{"formula": "monoclinic ZrO2", "case": "Ta–N defect pair (Ta(Zr)–N(O)), charge -1, spin 1/2, on the O site with 4 Zr at a mean 2.21 Å, about C1 symmetry, nucleus: Zr with 7 O at 2.05 to 2.29 Å, 3.48 Å from the atom with the most spin", "xc": "DD-PBE0 on HSE06 geometries", "remark": "hardly checked against measurements for such a metal; the isotropic part is numerically unsure by about 3 MHz; the isotropic part lacks core polarization", "isotropic ⁹¹Zr hyperfine coupling a [MHz]": -8.98}
{"formula": "HfZrO4", "sg": "Pc", "case": "F–Al defect pair (F(O)–Al(Hf)), polar orthorhombic phase, Hf and Zr in alternate (001) planes, charge -1, spin 1/2, on the O site with 2 Hf and 1 Zr at a mean 2.11 Å, about C1 symmetry, nucleus: Zr with 6 O at 2.05 to 2.25 Å and 1 F at 2.56 Å, with the most spin", "xc": "r2SCAN on HSE06 geometries", "remark": "hardly checked against measurements for such a metal; much of the isotropic part may be the PAW potential's error; the isotropic part is numerically unsure by about 3 MHz; the orbital term is left out, and may be large; the isotropic part lacks core polarization; in a test radical the isotropic part was over 25% off the all-electron value", "isotropic ⁹¹Zr hyperfine coupling a [MHz]": 35.9}